First-principles data

rhombohedral TaZr6N7 in R-3 by r2SCAN -> bulk modulus 274 GPa